{"compound": "Mo2IrRh", "space_group": "I4/mmm", "method": "hybrid DFT (HSE06)", "computed band gap [eV]": 0.00}
{"compound": "BaSrZnAsSb", "space_group": "Pm", "method": "DFT (PBEsol)", "bulk modulus [GPa]": 32}
{"compound": "TaVC", "space_group": "P31m", "method": "hybrid DFT (HSE06)", "formation energy [eV/atom]": -0.63}
{"compound": "Mn2Co3RuSn2", "space_group": "Fmmm", "method": "AM05", "magnetic moment [μB/atom]": 1.13}
{"compound": "Mg3Pt2AuGa3", "space_group": "P-62m", "method": "PET-MAD-S 1.6 (machine-learned potential)", "remark": "doubtful: it relaxed to a cell whose proportions differ from the given one's by over 8%", "bulk modulus [GPa]": 90}
{"compound": "BaYSe2F", "space_group": "P4/mmm", "system": "-1% biaxial strain in the (001) plane", "method": "HISS", "computed band gap [eV]": 2.71}
{"compound": "HfPd2Ni", "space_group": "I4/mmm", "method": "DFT (PBEsol)", "remark": "doubtful: differences from other cells or methods may come from unequal k-meshes, smearings or other settings", "lowest optical phonon at the zone centre (negative if imaginary) [cm⁻¹]": 134.0}
{"compound": "LuCoIrGe2", "space_group": "I-4m2", "system": "+0.75% biaxial strain in the (001) plane", "method": "DFT (PBEsol)", "volume [Å³/atom]": 16.1}